Calculated properties

According to r2SCAN+rVV10, the reaction [C4H9O3P]H* + Mo(NtBu)2(NMe2)2 → [C4H9O3P]Mo(NtBu)2(NMe2)* + HNMe2 (Mo(NtBu)2(NMe2)2 = bis(tert-butylimido)bis(dimethylamido)molybdenum) at a full inhibitor layer of butylphosphonic acid (bound by BuPO3H2 → PC4H10O3* + ½ H2; 5.6 per nm²), less one molecule per cell, on clean (100)-oriented TiN surface (A = 1.78 nm² per cell) (remark: not checked against measurements; from a constrained structure, not a true saddle) has a transition-state energy (relative to the separated reactants) of 3.62 eV and an activation barrier (from the adsorbed state) of 4.34 eV.

According to r2SCAN+rVV10, the reaction O-HfCl3* + OH → O-HfCl2(OH)* + Cl (ligand's substitution by a radical; following O-H* + HfCl4 → O-HfCl3* + HCl; the grafted Hf is bonded to one O and one OH of the surface) on alpha-cristobalite SiO₂ (101) surface, single silanol coverage 4.9 /nm² (A = 1.63 nm² per surface cell) (remark: not checked against measurements; a lower path may exist; the saddle may be that of another motion) has a transition-state energy (relative to the separated reactants) of -0.80 eV and a reverse barrier (from the adsorbed products) of 0.02 eV.

At the HSE06-D3(BJ)//r2SCAN+rVV10 level, the reaction [C2H3O2]* + Ru(EtCp)(NC4H4) → EtCp* + [C2H3O2]Ru(NC4H4) (Ru(EtCp)(NC4H4) = (ethylcyclopentadienyl)(pyrrolyl)ruthenium) at a full inhibitor layer of acetic acid (bound by AcOH + NH2* → C2H3O2* + NH3; 4.3 per nm²) on non-crystalline Si₃N₄ with 4.3 surface NH₂ and 4.3 surface NH per square nanometer (A = 1.16 nm² per cell) (remark: not checked against measurements; from a constrained structure, not a true saddle; its edge-sharing tetrahedra may be unusually reactive; one patch of a glass that a learned potential made; the slab has a lower form) shows a transition-state energy (relative to the separated reactants) of 4.88 eV and an activation barrier (from the adsorbed state) of 5.79 eV.

According to HSE06-D3(BJ)//r2SCAN+rVV10, the reaction O-H* + MoO2Cl2 → O-MoO2Cl* + HCl at a full inhibitor layer of ethanol (bound by EtOH + OH* → C2H5O* + H2O; 4.5 per nm²), less one molecule per cell, on hydroxylated m-ZrO₂(1̄11) with 4.5 bridging OH/nm² (A = 1.33 nm² per cell) (remark: not checked against measurements; a higher saddle may lie on the way; an unconfirmed saddle) has a transition-state energy (relative to the separated reactants) of -1.95 eV, an activation barrier (from the adsorbed state) of 0.38 eV and a shift of the transition-state energy by the inhibitor (inhibited less uninhibited surface, each at its best site) of 0.38 eV.